Calculated properties

| Formula | Space group | System | Method | Remark | Result |
|---|---|---|---|---|---|
| Sr2Ti2Bi2OF2(100) surface | I4/mmm, No. 139 | 4.1 Å thick film | DFT (r2SCAN) | - | average nearest-neighbor distance ⟨d_NN⟩ 2.348 angstrom; slab thickness between the outermost nuclei 4.726 angstrom; minimum atomic pair distance r_min 1.887 angstrom |
| Pt2PdCu3 | P4/mmm | (110) surface, 5.8 Å film | DFT-PBEsol | - | theoretical energy gap 0.00 eV |
| MnGaGe | I4/mmm | (001) surface, 11.5 Å film | DFT (r2SCAN) | doubtful | γ_surf 0.97 J m⁻² |
| ScSi2 | C2/c, No. 15 | W_Sc, substitution level 1/16 | DFT (r2SCAN) | - | substitution energy E_sub 1.24 eV |
| Mn6Co5Ni | Immm, No. 71 | neutral V_Mn (next to 7 Co and 1 Ni), 24-atom simulation cell | hybrid DFT (HSE06) | - | maximum atom-resolved spin moment 3.695 Bohr magnetons |
| Cs2MnCl6 | Fm-3m | (110) surface, 3.6 Å film | WC | - | valence band maximum below the vacuum level 6.21 eV |
| W2Mo5(101) surface | I4/mmm, No. 139 | 9.3 Å thick film | vdW-DF3-opt1 | doubtful | average DOS within approximately ±0.2 eV of the Fermi level 0.821 states/eV per atom |
| BaScAuS3 | P2_1/m, No. 11 | - | hybrid DFT (HSE06) | - | theoretical energy gap 0.97 eV |
| Ca2Ni4ZnP3 | P-4m2, No. 115 | neutral V_Ca, 30-atom simulation cell | DFT (r2SCAN) | - | average DOS within approximately ±0.4 eV of the Fermi level 0.511 states/eV per atom |
| Mo4NiCuAl10 | Pmmm, No. 47 | neutral V_Mo (site 2 of 3), 32-atom simulation cell | r2SCAN+rVV10 | - | average DOS within approximately ±0.4 eV of the Fermi level 0.350 states/eV per atom |
| Hf5Zn | Cmmm, No. 65 | - | r2SCAN+SOC | doubtful: it includes the strain energy of another functional's geometry | heat of formation 0.00 eV atom⁻¹ |
| La5InTe4 | I4/m, No. 87 | neutral In_i, 30-atom cell, μ_i = μ_i(pure element) | optB88-vdW | - | formation enthalpy 2.79 eV |
| Cu3Sn | P6_3/mmc, No. 194 | In_Cu, substitution level 1/18 | DFT (r2SCAN) | - | substitution energy E_sub 0.96 eV |
| TiSn4Se10 | C2/m, No. 12 | - | DFT (r2SCAN) | doubtful: it includes the strain energy of another functional's geometry | heat of formation -0.57 eV atom⁻¹ |
| Ba2SrHf2O7 | I4/mmm, No. 139 | neutral V_Ba, 24-atom simulation cell | r2SCAN+D3(BJ)-ATM | - | theoretical maximum bandgap in the neighbourhood of the Fermi energy 4.259 eV; theoretical energy gap between occupied and unoccupied states 0.000 eV |
| La26As13Te11Br2 | P1, No. 1 | dopants far apart | hybrid DFT (HSE06) | - | average DOS within approximately ±0.4 eV of the Fermi level 0.439 states/eV per atom |